Computed values

Calculations on P4$_{2}$/mnm TiO$_{2}$ (110) grown on P4$_{2}$/mnm MgF$_{2}$ (110) with r2SCAN+rVV10 yield a work of separation of 1.74 J/m², a shortest distance across of 2.03 Å and an interface dipole of -0.421 eV.

With r2SCAN+rVV10, we obtain for a Cd (10$\bar{1}$0) contact to single-layer PdSe$_{2}$ a change of vacuum level on adding the sheet of 0.420 eV.

With r2SCAN+rVV10, we obtain for R$\bar{3}$m Bi$_{4}$Se$_{3}$ (0001) grown on Pm$\bar{3}$m LaAlO$_{3}$ (110) a shortest distance across of 3.14 Å and an interface dipole of -0.0737 eV.

Calculations on CuPd(110) on Al2O3(01−12) (corundum structure) with r2SCAN+rVV10 (remark: this method failed a lab check: a work of adhesion's change between two substrates) yield a work of separation of 1.31 J/m², a work of adhesion (at most twice the metal's surface energy) of 1.31 J/m² and a contact angle of 109 degrees.

With r2SCAN+rVV10, we obtain for Fm$\bar{3}$m Pt (111) grown on R$\bar{3}$m Sr$_{3}$V$_{2}$O$_{8}$ (0001) (remark: this method failed a lab check: work of separation) a work of separation of 0.752 J/m².

Calculations on Fm$\bar{3}$m Ag (100) grown on I4/mmm Sr$_{2}$TiO$_{4}$ (001) with r2SCAN+rVV10 (remark: this method failed a lab check: work of separation) yield a work of separation of 0.700 J/m².

Calculations on Im$\bar{3}$m K (110) grown on Im$\bar{3}$m Mo (110) with r2SCAN+rVV10 yield a work of separation of 1.03 J/m², a shortest distance across of 3.39 Å and a contact potential of -2.31 eV.

Calculations on Sb2Te3 on SnS with r2SCAN+rVV10 yield a binding energy of 18.7 meV/Å², a spacing of 3.37 Å and an interface dipole of 0.0664 eV.

Calculations on Fm$\bar{3}$m NdS (100) grown on F$\bar{4}$3m ZnTe (100) with r2SCAN+rVV10 yield a shortest distance across of 2.70 Å and an interface dipole of -1.56 eV.

With r2SCAN+rVV10, we obtain for Fm$\bar{3}$m GdSb (100) grown on Cmcm CrB (010) a work of separation of 2.50 J/m², a shortest distance across of 2.64 Å and a contact potential of -0.154 eV.

Calculations on I4/mmm Pt$_{2}$Si (112) grown on I$\bar{4}$2m Cu$_{2}$HgGeS$_{4}$ (001) with r2SCAN+rVV10 (remark: this method failed a lab check: work of separation) yield a work of separation of 0.848 J/m².

Calculations on P4/mmm FeNi (100) on a P$\bar{3}$m1 La$_{2}$O$_{3}$ (0001) substrate with r2SCAN+rVV10 with HSE06 band edges (remark: this method failed a lab check: a barrier's change between two metals on one substrate) yield an electron barrier of 1.82 eV and a hole barrier of 3.45 eV.